Compound	Symmetry	Case	Method	Remark	Result	measured
tetragonal Ti4FeRh	No. 123	-	MS-PBEl	-	computed bandgap energy 0.0 eV	-
trigonal GaBNSb	No. 156	-	rev-vdW-DF2	-	mean atomic volume 16 Å3/atom	-
monoclinic In5AlP4Sb2	No. 8	+0.5% uniaxial strain along [010]	r2SCAN	-	computed bandgap energy 0.2 eV	-
monoclinic Bi6S2Te7	No. 12	-	MACE-MPA-0+D3(BJ) (machine-learned potential)	without LO-TO splitting	ω_max(Γ) 214 cm-1	-
rhombohedral lanthanum yttrium oxide	No. 148	R-3 order with 56% unlike pairs	HSE06	doubtful: a label or description may not fit the structure that was computed	computed bandgap energy 5.6 eV	-
monoclinic BaNa2GeSSe3	No. 8	-1% biaxial strain in the (001) plane	SevenNet-0 (machine-learned potential)	-	mean atomic volume 28 Å3/atom	-
monoclinic Ga3BN3As	No. 8	at 9 GPa	PBEsol	-	DOS within ~0.2 eV of EF 0.205 states/eV per atom	-
cubic perovskite BaSiO3	Pm-3m	-	PBEsol	doubtful: two programs disagree under PBEsol	lowest optical phonon frequency at Γ (imaginary shown as negative) 158.8 cm-1	-
cubic MoGa	No. 221	-	r2SCAN	-	DOS within ~0.2 eV of EF 0.901 states/eV per atom; average Fermi velocity 5.502 10⁵ m/s; relative energy E_rel (reference: I41/amd structure) 69.56 meV/atom	-
C40 molybdenum disilicide	-	-0.5% uniaxial strain along [11-20]	HSE06	-	computed direct band gap 1.107 eV; median of the optical transition energies 4.224 eV; E_strain 0.476 meV/atom; axial stress under uniaxial loading (tensile positive) -2.147 GPa	-
tetragonal CrPt6In	No. 123	-	LDA	-	DOS within ~0.2 eV of EF 1.123 states/eV per atom; spin polarization near EF 48.91 %; largest single-site spin moment (m_max) 2.209 Bohr magnetons; magnetocrystalline anisotropy energy (MAE, easy axis positive) -0.122 meV/atom; volumetric magnetocrystalline anisotropy Kmc (positive for easy axis, negative for easy plane) -1.290 MJ/m³; M_orb for the most magnetic atomic species 0.161 Bohr magnetons	-
Ir4Pt6Ni2CuAu3	P1	-	optB88-vdW	-	DOS within ~0.4 eV of EF 1.177 states/eV per atom	-
rhombohedral TaTiNbW4Cr	No. 166	R-3m order with 100% unlike pairs	LDA	doubtful: it includes the strain energy of another functional's geometry	relative energy vs. R3m ordering -0.686 meV/atom	-
monoclinic Ir4Zn3In3	No. 10	-	PET-MAD-S 1.6 (machine-learned potential)	-	mean atomic volume 18 Å3/atom	-
orthorhombic TiTaNb3	No. 42	-	mBEEF	-	DOS within ~0.2 eV of EF 1.581 states/eV per atom	-
orthorhombic potassium aluminate	-	+1.6% biaxial strain in the (001) plane, other dimensions held	r2SCAN	-	relative permittivity εr (electronic contribution, averaged over directions) 2.569; long-wavelength index of refraction (isotropic average) 1.603	unstrained KAlO2 (Pbca): refractive index = 1.603 (at 589 nm)
orthorhombic C2H3P	No. 36	-	DD-r²SCANH	-	computed bandgap energy 6.4 eV	-
orthorhombic Zr3V	No. 63	-	vdW-DF2	-	DOS within ~0.2 eV of EF 1.299 states/eV per atom	-
hexagonal NbCo2	No. 194	-0.8% biaxial strain in the (0001) plane	PET-OMat-S (machine-learned potential)	-	E_strain 2.096 meV/atom; average in-plane stress (tensile positive) -3.371 GPa	-
rhombohedral Sc6WO12	No. 148	at 1.5 GPa	HSE06	-	computed direct band gap 4.351 eV	-
triclinic HgGaCl4	No. 2	-1.2% uniaxial strain along [100]	GW (G₀W₀@r²SCAN)	-	computed bandgap energy 5.2 eV	-
α-strontium aluminate	-	-0.5% biaxial strain in the (010) plane	rigid-ion Morse (force field)	-	E_strain 0.271 meV/atom; average in-plane stress (tensile positive) -0.647 GPa	-
tetragonal ordered Sn0.125Si0.875	No. 115	-	PBEsol	-	elastic-constant Debye temperature TD 496.2 K	-
TiSnPt10P2	I4/mmm	-	r2SCAN	-	DOS within ~0.4 eV of EF 0.482 states/eV per atom	-
Sc3CP	Cmcm	-	r2SCAN	-	elastic-constant Debye temperature TD 593.7 K	-
Ta4Os2NiPdSn4	I-4	+3% biaxial strain in the (001) plane	PET-OMat-S+D3(BJ) (machine-learned potential)	-	E_strain 25.82 meV/atom; average in-plane stress (tensile positive) 7.143 GPa	-
Au4Ga3Sb3	P3m1	-	PBEsol	-	lowest optical phonon frequency at Γ (imaginary shown as negative) 22.80 cm-1	-
monoclinic ZrNi3Ge2Si2	No. 6	-	SevenNet-l3i5 (machine-learned potential)	without LO-TO splitting	ω_max(Γ) 458 cm-1	-
orthorhombic HfTa2VO8	No. 21	-	PET-OMat-S (machine-learned potential)	-	lowest optical phonon frequency at Γ (imaginary shown as negative) 72.09 cm-1	-
monoclinic WMoP2Sb2	No. 8	+2.4% biaxial strain in the (001) plane	LDA	-	computed bandgap energy 0.0 eV	-
monoclinic C5H5BO4	No. 14	+1.2% biaxial strain in the (001) plane	r²SCAN+D3(BJ)	-	electron effective mass m* 5.62 m_e	-
hexagonal Ni7Ge	No. 187	-	SevenNet-l3i5 (machine-learned potential)	-	bulk modulus B 196 GPa	-